Q: What does one-shot HSE06 on r2SCAN+rVV10 orbitals and geometries give for an M-phase (P21/c) ZrO2 (111) film with 5 layers of metal ions and vacuum on both sides (H2O coverage of 5 per 49 Å² on each side) (remark: not checked against measurements; some molecules are loosely bound and turn easily; sensitive to the arrangement of H; the k-mesh can miss a band edge)?
A: The average bulk-based EA of the two surfaces is 0.92 eV.